Simulation summary

| crystal | space group | case | functional | mean distance to the nearest neighbour [Å] | mean distance from the P site to its 4 nearest neighbours [Å] |
|---|---|---|---|---|---|
| Ga3InP4 | #160 | cell parameters taken from InGa3As4 | DFT-r2SCAN | 2.464 | 2.505 |